Calculated properties

Ca3DySb3 (space group Cc, #9)
functional: r2SCAN+rVV10 shifted to the HSE06 gap
refractive index at long wavelengths: 3.47
electronic permittivity: 12.1
refractive index at 589 nm: 3.88
birefringence at long wavelengths: 0.076
birefringence at 589 nm: 0.137
onset of direct absorption at 1 per μm: 1.27 eV

KCmW2O8 (space group C2/c, #15)
functional: r2SCAN shifted to the HSE06 gap
refractive index at long wavelengths: 2.05
electronic permittivity: 4.20
refractive index at 589 nm: 2.09
birefringence at long wavelengths: 0.047
birefringence at 589 nm: 0.051
Abbe number: 33

Gd2Cu2O2TeSe (space group P4mm, #99)
functional: r2SCAN shifted to the HSE06 gap
refractive index at long wavelengths: 2.75
electronic permittivity: 7.56
refractive index at 589 nm: 3.06
birefringence at long wavelengths: 0.059
birefringence at 589 nm: 0.144
onset of direct absorption at 1 per μm: 2.24 eV

C7H6AgNO2 (space group Pna21)
functional: r2SCAN+rVV10 shifted to the HSE06 gap
refractive index at long wavelengths: 1.85
electronic permittivity: 3.43
refractive index at 589 nm: 1.91
birefringence at long wavelengths: 0.148
birefringence at 589 nm: 0.169
Abbe number: 21

CaWON2 (space group P1, #1)
functional: r2SCAN shifted to the HSE06 gap
refractive index at long wavelengths: 2.91
electronic permittivity: 8.47
refractive index at 589 nm: 3.50
birefringence at long wavelengths: 0.239
birefringence at 589 nm: 0.731
onset of direct absorption at 1 per μm: 1.84 eV

Bi2O3 (space group Fdd2, #43)
functional: r2SCAN shifted to the HSE06 gap + SOC
refractive index at long wavelengths: 2.50
electronic permittivity: 6.27
refractive index at 589 nm: 2.72
birefringence at long wavelengths: 0.185
birefringence at 589 nm: 0.283
Abbe number: 7.7
measured: Bi2O3 (P21/c): refractive index 2.45 (at 589 nm)

Cs4KAg3F12 (space group I4/mmm, #139)
functional: r2SCAN shifted to the HSE06 gap
refractive index at long wavelengths: 2.07
electronic permittivity: 4.27
refractive index at 589 nm: 3.37
birefringence at long wavelengths: 0.133
birefringence at 589 nm: 0.034
onset of direct absorption at 1 per μm: 1.87 eV

Rb4HoTm3Se8 (space group R-3m, #166)
functional: r2SCAN+rVV10 shifted to the HSE06 gap
refractive index at long wavelengths: 2.27
electronic permittivity: 5.14
refractive index at 589 nm: 2.40
birefringence at long wavelengths: 0.098
birefringence at 589 nm: 0.135
onset of direct absorption at 1 per μm: 3.57 eV

Cs3TbTm2Se6 (space group C2/m, #12)
functional: r2SCAN+rVV10 shifted to the HSE06 gap
refractive index at long wavelengths: 2.28
electronic permittivity: 5.21
refractive index at 589 nm: 2.42
birefringence at long wavelengths: 0.064
birefringence at 589 nm: 0.089
Abbe number: 12

LiAcOsH6 (space group P-6m2, #187)
functional: r2SCAN shifted to the HSE06 gap
refractive index at long wavelengths: 2.49
electronic permittivity: 6.21
refractive index at 589 nm: 2.65
birefringence at long wavelengths: 0.158
birefringence at 589 nm: 0.099
onset of direct absorption at 1 per μm: 1.51 eV

C12H13N3 (space group P-1, #2)
functional: r2SCAN+rVV10 shifted to the HSE06 gap
refractive index at long wavelengths: 1.84
electronic permittivity: 3.37
refractive index at 589 nm: 1.93
birefringence at long wavelengths: 0.520
birefringence at 589 nm: 0.687
onset of direct absorption at 1 per μm: 3.46 eV

Na4MgNp3N8 (space group R-3m, #166)
functional: r2SCAN shifted to the HSE06 gap
refractive index at long wavelengths: 2.58
electronic permittivity: 6.67
refractive index at 589 nm: 2.81
birefringence at long wavelengths: 0.561
birefringence at 589 nm: 0.711
onset of direct absorption at 1 per μm: 2.62 eV

Ge2O3(SO4) (space group Pmn21, #31)
functional: r2SCAN+rVV10 shifted to the HSE06 gap
refractive index at long wavelengths: 1.62
electronic permittivity: 2.62
refractive index at 589 nm: 1.64
birefringence at long wavelengths: 0.027
birefringence at 589 nm: 0.027
Abbe number: 60

Ca2MnVO6 (space group P21/m, #11)
functional: r2SCAN+U shifted to the HSE06 gap
refractive index at long wavelengths: 2.49
electronic permittivity: 6.21
refractive index at 589 nm: 2.83
birefringence at long wavelengths: 0.068
birefringence at 589 nm: 0.193
onset of direct absorption at 1 per μm: 2.13 eV

C11H13BrN2O (space group P21, #4)
functional: r2SCAN+rVV10 shifted to the HSE06 gap
refractive index at long wavelengths: 1.72
electronic permittivity: 2.96
refractive index at 589 nm: 1.75
birefringence at long wavelengths: 0.204
birefringence at 589 nm: 0.226
Abbe number: 32

BaAgB3S6 (space group Cc)
functional: r2SCAN shifted to the HSE06 gap
refractive index at long wavelengths: 2.15
electronic permittivity: 4.64
refractive index at 589 nm: 2.26
birefringence at long wavelengths: 0.378
birefringence at 589 nm: 0.453
Abbe number: 14

Rb2CaHg2Se4 (space group C2/m)
functional: r2SCAN+rVV10 shifted to the HSE06 gap
refractive index at long wavelengths: 2.42
electronic permittivity: 5.85
refractive index at 589 nm: 2.76
birefringence at long wavelengths: 0.138
birefringence at 589 nm: 0.326
onset of direct absorption at 1 per μm: 1.81 eV

MnPaTeS2 (space group P21/m, #11)
functional: r2SCAN shifted to the HSE06 gap
refractive index at long wavelengths: 3.69
electronic permittivity: 13.6
refractive index at 589 nm: 3.55
birefringence at long wavelengths: 1.022
birefringence at 589 nm: 0.421
onset of direct absorption at 1 per μm: 0.88 eV

LiAgCuBr4 (space group Imma, #74)
functional: r2SCAN+rVV10 shifted to the HSE06 gap
refractive index at long wavelengths: 2.40
electronic permittivity: 5.77
refractive index at 589 nm: 1.65
birefringence at long wavelengths: 0.071
birefringence at 589 nm: 1.209
onset of direct absorption at 1 per μm: 1.62 eV

C16H18Br2N2Zn (space group P21/m, #11)
functional: r2SCAN+rVV10 shifted to the HSE06 gap
refractive index at long wavelengths: 1.84
electronic permittivity: 3.38
refractive index at 589 nm: 1.96
birefringence at long wavelengths: 0.461
birefringence at 589 nm: 0.673
onset of direct absorption at 1 per μm: 3.07 eV

RhPuF6 (space group R-3)
functional: r2SCAN shifted to the HSE06 gap
refractive index at long wavelengths: 1.80
electronic permittivity: 3.24
refractive index at 589 nm: 1.97
birefringence at long wavelengths: 0.155
birefringence at 589 nm: 0.295
onset of direct absorption at 1 per μm: 2.54 eV

C15H15N5O2 (space group P-1, #2)
functional: r2SCAN+rVV10 shifted to the HSE06 gap
refractive index at long wavelengths: 2.09
electronic permittivity: 4.38
refractive index at 589 nm: 3.29
birefringence at long wavelengths: 0.910
birefringence at 589 nm: 2.953
onset of direct absorption at 1 per μm: 2.07 eV

AgCl2 (space group C2/m, #12)
functional: r2SCAN+rVV10 shifted to the HSE06 gap
refractive index at long wavelengths: 2.84
electronic permittivity: 8.05
birefringence at long wavelengths: 1.513
birefringence at 589 nm: 1.862
onset of direct absorption at 1 per μm: 1.48 eV
calculated onset above band gap: 0.05 eV

BaAg2SiTe2Se2 (space group C2, #5)
functional: r2SCAN+rVV10 shifted to the HSE06 gap
refractive index at long wavelengths: 2.73
electronic permittivity: 7.47
refractive index at 589 nm: 3.06
birefringence at long wavelengths: 0.207
birefringence at 589 nm: 0.289
onset of direct absorption at 1 per μm: 2.10 eV

rocksalt RbH (space group Fm-3m, #225)
functional: r2SCAN+rVV10 shifted to the HSE06 gap
refractive index at long wavelengths: 1.62
electronic permittivity: 2.61
refractive index at 589 nm: 1.66
Abbe number: 17
onset of direct absorption at 1 per μm: 3.90 eV
calculated onset above band gap: 0.00 eV

SrPdO3 (space group Cmcm, #63)
functional: r2SCAN shifted to the HSE06 gap
refractive index at long wavelengths: 2.68
electronic permittivity: 7.18
refractive index at 589 nm: 3.00
birefringence at long wavelengths: 0.409
birefringence at 589 nm: 0.622
onset of direct absorption at 1 per μm: 2.48 eV

Ba4RuIr2O10 (space group Cmc21, #36)
functional: r2SCAN shifted to the HSE06 gap
refractive index at long wavelengths: 2.90
electronic permittivity: 8.44
refractive index at 589 nm: 2.28
birefringence at long wavelengths: 0.400
birefringence at 589 nm: 0.742
onset of direct absorption at 1 per μm: 1.36 eV

K2NpI6 (space group R-3, #148)
functional: r2SCAN+rVV10 shifted to the HSE06 gap
refractive index at long wavelengths: 2.00
electronic permittivity: 4.00
refractive index at 589 nm: 2.14
birefringence at long wavelengths: 0.002
birefringence at 589 nm: 0.003
onset of direct absorption at 1 per μm: 2.49 eV

C18H6Ag2N14 (space group P21/c, #14)
functional: r2SCAN+rVV10 shifted to the HSE06 gap
refractive index at long wavelengths: 1.95
electronic permittivity: 3.82
refractive index at 589 nm: 1.80
birefringence at long wavelengths: 0.464
birefringence at 589 nm: 0.428
onset of direct absorption at 1 per μm: 1.91 eV

Li5VO4F (space group Cc, #9)
functional: r2SCAN+U shifted to the HSE06 gap
refractive index at long wavelengths: 1.72
electronic permittivity: 2.94
refractive index at 589 nm: 1.75
birefringence at long wavelengths: 0.111
birefringence at 589 nm: 0.119
Abbe number: 31

Li2CdW2O8 (space group P-1, #2)
functional: r2SCAN shifted to the HSE06 gap
refractive index at long wavelengths: 2.08
electronic permittivity: 4.34
refractive index at 589 nm: 2.14
birefringence at long wavelengths: 0.119
birefringence at 589 nm: 0.133
Abbe number: 29

FeTiSbO6 (space group P-31c, #163)
functional: r2SCAN+U shifted to the HSE06 gap
refractive index at long wavelengths: 2.23
electronic permittivity: 4.96
refractive index at 589 nm: 2.33
birefringence at long wavelengths: 0.095
birefringence at 589 nm: 0.087
Abbe number: 15